DFT results

rhombohedral ScSbSe3 [R3m, No. 160] by r²SCAN → total magnetic moment per atom 0.0 μB per atom
Sc3C4 [P4/mcc] by r²SCAN (remark: the magnetic order is undecided) → total magnetic moment per atom 0.0 μB per atom
trigonal PtCaTe2Cl2 [P-3m1, No. 164] by r2SCAN+rVV10 → total magnetic moment per atom 0.0 μB per atom
orthorhombic SnAg2TeSe2 [Cmc2_1, No. 36] by HSE06+D3 → total magnetic moment per atom 0.0 μB per atom
tetragonal Cd2NbTi [P4mm, No. 99] by r²SCAN (remark: the magnetic order is undecided) → total magnetic moment per atom 0.2 μB per atom
rhombohedral WAl6O12 [R-3, No. 148] by r²SCAN → total magnetic moment per atom 0.0 μB per atom
Ta3Nb3V2Ir8Ge8 [Pm] by r²SCAN → total magnetic moment per atom 0.0 μB per atom
m-HfO2 by r²SCAN → total magnetic moment per atom 0.0 μB per atom
MgZr2N3 [C2/m] by r²SCAN → total magnetic moment per atom 0.0 μB per atom
ZnGa2SnAs4 [I-4] by r2SCAN+rVV10 → total magnetic moment per atom 0.0 μB per atom
tetragonal Nd4Na5Ge4O16F [I-4, No. 82] by r²SCAN (remark: 4f moments left out) → total magnetic moment per atom 0.0 μB per atom
trigonal AlGeO3 [P-31m, No. 162] by r2SCAN0 → total magnetic moment per atom 0.0 μB per atom
trigonal InAuAgSb [P3m1, No. 156] by r²SCAN → total magnetic moment per atom 0.0 μB per atom
monoclinic InCd2AgSb4 [Pc, No. 7] by r²SCAN → total magnetic moment per atom 0.0 μB per atom
trigonal BiTlBa [P3m1, No. 156] by r2SCAN+rVV10 → total magnetic moment per atom 0.0 μB per atom
Cu2GeTe3 [Pnma] by r²SCAN → total magnetic moment per atom 0.0 μB per atom
Cs3AgZnGaSb3 [P-6] by HSE06+D3 → total magnetic moment per atom 0.0 μB per atom
rhombohedral PdTlSe2 [R-3m, No. 166] by HSE06 → total magnetic moment per atom 0.0 μB per atom
tetragonal Be3Au4 [I4/mmm, No. 139] by r²SCAN → total magnetic moment per atom 0.0 μB per atom
trigonal ScCuSe2 [P3m1, No. 156] by HSEsol → total magnetic moment per atom 0.0 μB per atom
Ag2Pb2Te2Se [R-3m] by r2SCAN+rVV10 → total magnetic moment per atom 0.0 μB per atom
TiVRe2 [Fm-3m] by PBEsol → total magnetic moment per atom 0.0 μB per atom
Nb5Ge3 [I4/mcm] by r²SCAN → total magnetic moment per atom 0.0 μB per atom
Ga2PSe [P63/mmc] by r2SCAN+rVV10 → total magnetic moment per atom 0.0 μB per atom
Ba2YNbO6 [Fm-3m] by r2SCANh → total magnetic moment per atom 0.0 μB per atom
rhombohedral AgCrSe2O6 [R-3, No. 148] by r²SCAN → total magnetic moment per atom 0.0 μB per atom
monoclinic Nb2Ta2TiN6 [C2/m, No. 12] by PBEsol → total magnetic moment per atom 0.0 μB per atom
trigonal Al10NiMgTl2F36 [P3m1, No. 156] by r²SCAN (remark: the magnetic order is undecided) → total magnetic moment per atom 0.0 μB per atom
tetragonal Ga2MgSiN4 [I-42m, No. 121] by HSE06 → total magnetic moment per atom 0.0 μB per atom
orthorhombic Ir3ScB [Pbam, No. 55] by r²SCAN → total magnetic moment per atom 0.0 μB per atom
rhombohedral TaSc2RbO6 [R-3, No. 148] by PBE0 → total magnetic moment per atom 0.0 μB per atom
tetragonal NbTiAlO6 [P4_2nm, No. 102] by r²SCAN → total magnetic moment per atom 0.0 μB per atom